Computed values

LaNaSb2 (space group P63/mmc)
functional: r2SCAN+rVV10
magnetic moment per atom: 0.00 μ_B/atom

TcVCa2O6 (space group P21/c)
functional: r2SCAN linear response
paramagnetic Curie temperature θp from linear-response theory: -667 K